First-principles data

antipolar o-ZrO2 (100) film (Pbca, freestanding, 6 cation layers thick), indexed with a = 10.1 Å, b = 5.3 Å, c = 5.1 Å, coverage of 2 H2O per 27 Å² on each surface; r2SCAN+rVV10 (remark: not checked against measurements); average bond length d_avg of surface O coordinated to 4 metal atoms: 2.18 Å; mean QTAIM charge of surface O with 4 nearest-neighbour cations: -1.35 e; average bond length of surface OH bonded to 1 metal atom: 2.00 Å; mean Bader charge qB of surface OH ligands bound to 1 metal centre: -0.66 e; average M–OH bond length for surface OH coordinated to 2 cations: 2.17 Å; mean net Bader charge of OH bridging 2 cations at the surface: -0.69 e
freestanding (001)-oriented HfO2 thin film 6 cation layers thick, cut from the ferroelectric orthorhombic Pca2_1 phase, bulk polarization along c, both surfaces with 3 H2O adsorbed apiece per 26 Å² cell, surface polarity assigned as cleaved; r2SCAN+rVV10 (remark: not checked against measurements; the film left that phase as it relaxed, and what it became depends on the search); average M–O_4c bond length on the positive polar face: 2.16 Å; average Bader charge of 4-fold coordinated O on the positive polar surface: -1.34 e; average bond length of OH coordinated to 1 cation on the positively polarized surface: 2.03 Å; avg. Bader partial charge of OH (bound to 1 cation, positive polar surface): -0.66 e; average cation–OH bond length for 2-fold coordinated OH on the positive polar surface: 2.11 Å; average Bader charge qB of OH bridging 2 cations on the positively polarised face: -0.67 e